- Cu3FeSi4 (space group R3), at 7.5 GPa: GGA-PBE relative change in volume ΔV/V0 -4.637 %
- ordered Cd0.5Zn0.5SnO2 (space group P4mm, tetragonal), at 6 GPa: PBE+D3(BJ) relative change in volume ΔV/V0 -12.02 %
- InYN2 (space group P-3m1, trigonal), at 2 GPa: GGA-PBEsol relative change in volume ΔV/V0 -1.123 %
- D023 Al3Zr, at 10 GPa: r²SCAN relative change in volume ΔV/V0 -7.465 %
- Ag5FBr4 (space group I4/mmm, tetragonal), at 3 GPa: GGA-PBEsol relative change in volume ΔV/V0 -5.173 %
- PbZnSTe (space group P4/mmm), at 1.5 GPa: r²SCAN relative change in volume ΔV/V0 -2.576 %
- NiCoRu2Si8 (space group R3m, rhombohedral), at 4 GPa: GGA-PBE relative change in volume ΔV/V0 -2.311 %
- tetragonal Ruddlesden-Popper Hf2Sr3O7, at 7.5 GPa: GGA-PBE relative change in volume ΔV/V0 -4.826 %
- thiogallate-type Al2CdS4, at 2 GPa: GGA-PBEsol relative change in volume ΔV/V0 -4.383 %
- MoTiK2O6 (space group P4/mmm, tetragonal), at 15 GPa: r²SCAN relative change in volume ΔV/V0 -6.959 %
- Ga2YLaO6 (space group P4/mmm, tetragonal), at 4 GPa: GGA-PBEsol relative change in volume ΔV/V0 -1.917 %
- SrAgOF (space group P4/nmm), at 2 GPa: GGA-PBE relative change in volume ΔV/V0 -2.634 %
- PtSn2Se6 (space group P-3m1, trigonal), at 4.5 GPa: PBE+D3(BJ) relative change in volume ΔV/V0 -8.235 %
- BiFeO3 (space group R3m), at 4 GPa: GGA-PBEsol relative change in volume ΔV/V0 -3.921 %
- ordered Hg0.5Zn0.5S (space group R3m, rhombohedral), at 4 GPa: GGA-PBE relative change in volume ΔV/V0 -5.901 %
- Fe2BiTiO6 (space group R3, rhombohedral), at 6 GPa: GGA-PBE relative change in volume ΔV/V0 -3.955 %
- Ni2Cu3Al3 (space group P4mm), at 10 GPa: GGA-PBEsol relative change in volume ΔV/V0 -5.794 %
- AlMnGd2O6 (space group R-3, rhombohedral), at 16 GPa: GGA-PBE relative change in volume ΔV/V0 -7.464 %
- GeBi3InTe7 (space group P3m1, trigonal), at 1 GPa: rVV10 relative change in volume ΔV/V0 -2.613 %
- MnTe (space group P63/mmc), at 2 GPa: GGA-PBEsol relative change in volume ΔV/V0 -4.837 %
- shandite-type Sn2Ni3S2, at 15 GPa: GGA-PBEsol relative change in volume ΔV/V0 -11.46 %
- InAg2Ni (space group P3m1, trigonal), at 4 GPa: GGA-PBEsol relative change in volume ΔV/V0 -3.381 %
- h-BN (space group P63/mmc), at 1.5 GPa: r2SCAN+rVV10 relative change in volume ΔV/V0 -3.289 %
- SnSi4C3Ge2 (space group R3m, rhombohedral), at 6 GPa: DFT-LDA relative change in volume ΔV/V0 -4.247 %